Simulation summary

[r²SCAN] Mn2TcSi (manganese technetium silicide) in No. 139: ΔH_f = -0.19 eV/atom